First-principles data

Calculations on CeGdCuO4 in Cmcm with MACE-MPA-0 (machine-learned potential) yield a heat of formation of -2.84 eV per atom.

With MACE-MPA-0+D3(BJ) (machine-learned potential), we obtain for HfGeO4 in P21212 a heat of formation of -2.75 eV per atom.

Calculations on Ti4Se5Te3 in Pm with PBEsol (remark: doubtful: it includes the strain energy of another functional's geometry) yield a heat of formation of -0.87 eV per atom.

With PBE, we obtain for MgCu3O4 in P3m1 (remark: doubtful: it includes the strain energy of another functional's geometry) a heat of formation of -0.87 eV per atom.

Calculations on Y2Ga3Al3N8 in Pm with PET-OMAD-S (machine-learned potential) yield a heat of formation of -1.08 eV per atom.

With MACE-MPA-0 (machine-learned potential), we obtain for Ba3NP in Pm-3m a heat of formation of -0.59 eV per atom.

Calculations on HfGeTiO6 in Imm2 with MACE-MPA-0 (machine-learned potential) yield a heat of formation of -2.59 eV per atom.

With SCAN, we obtain for FeTe2 (iron ditelluride) in P63/mmc (remark: doubtful: it includes the strain energy of another functional's geometry) a heat of formation of -0.02 eV per atom. When FeTe2 (ε, Pnnm) is measured, the formation enthalpy is -17.3 kcal/mol (298 K).

With PBEsol, we obtain for TiNbAl4 in Amm2 a heat of formation of -0.39 eV per atom.

With SevenNet-0 (machine-learned potential), we obtain for Si4GeSn3 in Cm (remark: doubtful: it relaxed to a cell whose proportions differ from the given one's by over 8%) a heat of formation of 0.12 eV per atom.

With PET-MAD-S 1.6 (machine-learned potential), we obtain for NbW2SiGe5 in Cm a heat of formation of -0.05 eV per atom.

With optB88-vdW, we obtain for WC-type molybdenum phosphide a heat of formation of -0.62 eV per atom.

With SevenNet-l3i5 (machine-learned potential), we obtain for AuCuSn8 in C222 a heat of formation of -0.03 eV per atom.

Calculations on PbCdF4 in R-3m with PBE yield a heat of formation of -2.27 eV per atom.

Calculations on Mo2S3Se in P3m1 with r2SCAN (remark: doubtful: it includes the strain energy of another functional's geometry) yield a heat of formation of -0.92 eV per atom.

With PET-OMat-S (machine-learned potential), we obtain for Ag2NiSn in Pmmn a heat of formation of 0.03 eV per atom.